| Compound | Symmetry | System | Functional | Remark | Result |
|---|---|---|---|---|---|
| α-Al2O3 | R-3c | Y on Al's site next to interstitial H, charge 0, spin 1/2, about C1 symmetry, nucleus: O with 4 Al at 1.87 to 2.01 Å and 1 H at 2.01 Å, 2.01 Å from the atom with the most spin | r2SCAN on HSE06 geometries | this charge is never the stable one | CQ(¹⁷O) 2.04 MHz; Voronoi atomic spin population ρ 0.056 electrons |
| monoclinic Ga2O3 | - | Be_Ga–Ca_Ga center, charge -1, spin 1/2, on the Ga site with 4 O at a mean 1.84 Å and the Ga site with 6 O at a mean 2.00 Å, about C1 symmetry, nucleus: O with 1 Be at 1.63 Å and 2 Ga at 1.84 to 1.93 Å, 2.41 Å from the atom with the most spin | r2SCAN on HSE06 geometries | - | CQ(¹⁷O) 4.07 MHz; Voronoi atomic spin population ρ 0.145 electrons |
| HfZrO4 | Pc | Mg_Hf–Ti_Hf center, polar orthorhombic phase, Hf and Zr in alternate (001) planes, charge -1, spin 1/2, about C1 symmetry, nucleus: O with 2 Hf at 2.02 to 2.21 Å and 1 Zr at 2.16 Å, 2.64 Å from the atom with the most spin | r2SCAN on HSE06 geometries | this charge is never the stable one | CQ(¹⁷O) 1.69 MHz; Voronoi atomic spin population ρ 0.076 electrons |
| HfSiO4 | I41/amd | P on Si's site next to Ti on Hf's site, charge 0, spin 1/2, about C2v symmetry, nucleus: O with 1 Si at 1.62 Å, 1 Hf at 2.10 Å and 1 Ti at 2.14 Å, 2.14 Å from the atom with the most spin, mean of 2 alike | hybrid DFT (HSE06) | the sign means little, as η is near 1 | CQ(¹⁷O) -2.83 MHz; ηQ 0.92 |
| monoclinic ZrO2 | P21/c | N on O's site next to Ti on Zr's site, charge 0, spin 1/2, on the O site with 3 Zr at a mean 2.09 Å, about C1 symmetry, nucleus: O with 3 Zr at 2.14 to 2.23 Å and 1 Ti at 2.35 Å, 2.91 Å from the atom with the most spin | r2SCAN on HSE06 geometries | this charge is never the stable one | CQ(¹⁷O) -1.34 MHz; Voronoi atomic spin population ρ 0.020 electrons |
| monoclinic HfO2 | - | S_O–F_i center, charge 0, spin 1/2, on the O site with 3 Hf at a mean 2.08 Å, about C1 symmetry, nucleus: O with 4 Hf at 2.16 to 2.31 Å, 2.94 Å from the atom with the most spin | PBEsol on HSE06 geometries | this charge is never the stable one; the sign means little, as η is near 1 | CQ(¹⁷O) 0.67 MHz |
| α-quartz SiO2 | P3221 | C on Si's site next to S on O's site, charge -1, spin 1/2, about C1 symmetry, nucleus: O with 1 C at 1.36 Å and 1 Si at 1.63 Å, 1.36 Å from the atom with the most spin | r2SCAN on HSE06 geometries | a lower, rearranged state exists | CQ(¹⁷O) -9.09 MHz; Voronoi atomic spin population ρ 0.088 electrons |
| anatase TiO2 | I4_1/amd | vanadium substituting for titanium, charge -1, spin 1, about C2v symmetry, nucleus: O with 3 Ti at 1.90 to 2.01 Å, 4.28 Å from the atom with the most spin, mean of 2 alike | r2SCAN on HSE06 geometries | - | CQ(¹⁷O) -0.91 MHz; Voronoi atomic spin population ρ 0.001 electrons |
| cubic MgO | Fm-3m | Tc_Mg, charge +3, spin 1, about D4h symmetry, nucleus: O with 1 Tc at 2.01 Å and 5 Mg at 2.16 to 2.28 Å, 2.01 Å from the atom with the most spin, mean of 2 alike | r2SCAN on HSE06 geometries | - | CQ(¹⁷O) -3.26 MHz; Voronoi atomic spin population ρ 0.113 electrons |
| zircon (ZrSiO4) | - | F_O–H_i center, charge -1, spin 1/2, about C1 symmetry, nucleus: O with 1 Si at 1.61 Å and 2 Zr at 2.19 Å, 2.19 Å from the atom with the most spin, the higher in isotropic coupling's size of 2 such | r2SCAN on HSE06 geometries | the sign means little, as η is near 1 | CQ(¹⁷O) 2.55 MHz |
| cubic Y2O3 | - | Bi_Y, charge -3, spin 1/2, on the Y site with 6 O at a mean 2.28 Å, about C1 symmetry, nucleus: O with 3 Y at 2.10 to 2.27 Å, 3.2 Å from the atom with the most spin | r2SCAN on HSE06 geometries | this charge is never the stable one | CQ(¹⁷O) -1.33 MHz; Voronoi atomic spin population ρ 0.040 electrons |